r²SCAN+rVV10 gives a vacuum-separated ZrO<sub>2</sub> (111) slab containing 8 cation planes and constructed from the non-centrosymmetric orthorhombic structure (space group Pca2_1) (c-axis polarization, 46 Å² cell, 4 H<sub>2</sub>O added to each surface, 1 H⁺ relocated from the positively poled to the negatively poled surface) (remark: not checked against measurements) a polar displacement ratio u<sub>mid</sub>/u<sub>bulk</sub> (mid-film component along u<sub>bulk</sub>) of 104 %, a magnitude of the cation off-centring relative to the anions, parallel to the surface, at the centre of the film of 0.239 Å and a surface-normal component of the polar displacement at mid-thickness (cations vs. anions, toward the positive face) of 0.181 Å.

r²SCAN+rVV10 gives a free-standing (111) film of 5 cation layers cut from polar orthorhombic (Pca21) Hf0.5Zr0.5O2 (polar axis c, Hf and Zr in alternate planes, at -3% biaxial strain, with 1 × (OH⁻ added on the positive face and H⁺ added on the negative face) per 43 Å² cell) (remark: not checked against measurements) a polar displacement ratio u<sub>mid</sub>/u<sub>bulk</sub> (mid-film component along u<sub>bulk</sub>) of 101 %, a magnitude of the cation off-centring relative to the anions, parallel to the surface, at the centre of the film of 0.248 Å and a surface-normal component of the polar displacement at mid-thickness (cations vs. anions, toward the positive face) of 0.193 Å.

r²SCAN+rVV10 predicts that a vacuum-separated HfO<sub>2</sub> (111) slab containing 5 cation planes and constructed from the non-centrosymmetric orthorhombic structure (space group Pca2_1) ([001] polar axis, 1×2 in-plane cell, 3 OH⁻ per 90 Å² cell bound to the positive side, each balanced by one H⁺ bound to the negative side) (remark: not checked against measurements) has a polar displacement ratio u<sub>mid</sub>/u<sub>bulk</sub> (mid-film component along u<sub>bulk</sub>) of 123 %, a magnitude of the cation off-centring relative to the anions, parallel to the surface, at the centre of the film of 0.263 Å and a surface-normal component of the polar displacement at mid-thickness (cations vs. anions, toward the positive face) of 0.239 Å.